DFT results

Q: What does r2SCAN give for the Ti-Cl pair (Ti on Cu's site and Cl on Cu's site) in Cu (Fm-3m) (supercell of 108 sites, pair distance 4.58 Å, ideal sites 4.37 Å apart, 2 shared host neighbours) (remark: this method missed its lab check on indium's pairs in Cu and Ag)?
A: The binding energy of the complex (positive if association is favoured) is 0.054 eV.